r2SCAN+rVV10 gives ZnInAlS<sub>4</sub> (I-4, no. 82) a formation energy of -1.0 eV/atom.

r²SCAN gives Hf<sub>3</sub>Co<sub>4</sub>Zn (R-3m, no. 166) a formation energy of -0.3 eV/atom.

r2SCAN+rVV10 gives Ag<sub>2</sub>GaTe<sub>3</sub> (Imm2, no. 44) a formation energy of -0.2 eV/atom.

r²SCAN gives Zr8C3N4 (C2/m) a formation energy of -1.5 eV/atom.

r2SCAN+rVV10 predicts that orthorhombic Ba<sub>2</sub>In<sub>2</sub>O<sub>5</sub> has a formation energy of -2.4 eV/atom.

HSE predicts that AlTa<sub>2</sub>O<sub>6</sub> (Cmmm, no. 65) (spin-unpolarized) has a formation energy of -2.9 eV/atom.

r²SCAN predicts that Ba<sub>3</sub>In<sub>3</sub>N<sub>5</sub> (C2/c, no. 15) has a formation energy of -0.4 eV/atom.

r2SCAN+rVV10 predicts that Sc2MoO6 (P321) has a formation energy of -3.1 eV/atom.